Crystal, Symmetry, Case, Theory, Remark, Calculated band gap [eV]
ZnSeS (S fraction 0.255), No. 216, random-alloy phase, HSE06, -, 2.6
CaV₀.₅Mn₀.₅O₃, No. 62, random-alloy phase, HSE06, -, 1.8
C₈H₆CdCl₂N₄, No. 63, -, r²SCAN+rVV10, -, 2.1
CuB(S₀.₂₅Se₀.₇₅)₂, No. 122, random-alloy phase, HSE06, -, 2.4
C7H7N2NdO8, P-1, -, r²SCAN+rVV10, 4f levels left out, 3.1
Sc₂GeSiO₇, No. 12, random-alloy phase, HSE06, -, 6.4
Sc₀.₁In₀.₉NbO₄, No. 13, random-alloy phase, HSE06, -, 4.8
Co₁₂P₇Y₂, No. 174, -, r2SCAN, -, 0.0
Pb₀.₄₈₉Mg₀.₅₁₁Se, No. 225, random-alloy phase, HSE06, -, 1.9
Ge₀.₇₃₈Si₀.₂₆₂O₂, No. 136, random-alloy phase, HSE06, -, 4.4
CaVCrO₄, No. 14, random-alloy phase, HSE06, -, 2.9
ZnVFeO₄, No. 227, random-alloy phase, HSE06, -, 2.1